Calculated properties

Within r2SCAN+D3(BJ)-ATM, K3HF2 (Immm) is found to have a theoretical band gap of 4.71 eV.

Within PBEsol, Hf3Ir2Cu (P4/mmm) is found to have a lowest optical phonon at the zone centre (negative if imaginary) of 68.02 cm⁻¹.

Ga2Al2PAs3 (Fmm2) (-1.5% biaxial strain in the (001) plane) was studied in GFN1-xTB (tight binding), where its energy relative to the unstrained cell equals 2.925 meV/atom and its mean in-plane stress, positive in tension equals -1.421 GPa.

Within PBEsol, MgSi2 (R-3m) is found to have a volume of 19.0 Å³/atom.

Within AM05, Co2AgAl (P3m1) (+2% strain applied along the [1-100] axis) is found to have a net magnetic moment of 0.80 μB/atom.

WMoTiC3 (P-6) was studied in BEEF-vdW, where its volume equals 10.6 Å³/atom.

BaLa2Au (P4mm) was studied in PBEsol, where its bulk modulus equals 27 GPa.

Ti2Pt2InBi (I-42d) was studied in AM05, where its volume equals 20.1 Å³/atom.